Simulation summary

GGA-PBEsol gives PbAsO3 (Fm-3m) a lowest Γ-point phonon frequency excluding acoustic modes (imaginary reported as negative) of -153.9 cm⁻¹.
GFN1-xTB (tight binding) gives Sn4Si3C (Pm) a lowest Γ-point phonon frequency excluding acoustic modes (imaginary reported as negative) of 66.67 cm⁻¹.
PET-MAD-S 1.6 (machine-learned potential) gives Zn4PtSeTe4 (P4mm) a lowest Γ-point phonon frequency excluding acoustic modes (imaginary reported as negative) of -53.10 cm⁻¹.
GFN1-xTB (tight binding) predicts that wurtzite CuCl (P63mc) has a lowest Γ-point phonon frequency excluding acoustic modes (imaginary reported as negative) of 50.82 cm⁻¹.
GFN1-xTB (tight binding) predicts that AlGa2P2As (P3m1) has a lowest Γ-point phonon frequency excluding acoustic modes (imaginary reported as negative) of 54.21 cm⁻¹.
GGA-PBEsol predicts that antiperovskite Li3OBr (Pm-3m) has a lowest Γ-point phonon frequency excluding acoustic modes (imaginary reported as negative) of 164.1 cm⁻¹.
PET-MAD-S 1.6+D3(BJ) (machine-learned potential) predicts that Pt3S2Se4 (C2/m) (-1.6% (001) biaxial strain) has a lowest Γ-point phonon frequency excluding acoustic modes (imaginary reported as negative) of 86.57 cm⁻¹.
PET-OMAD-S (machine-learned potential) gives NbZrCSi (R3m) a lowest Γ-point phonon frequency excluding acoustic modes (imaginary reported as negative) of 151.7 cm⁻¹.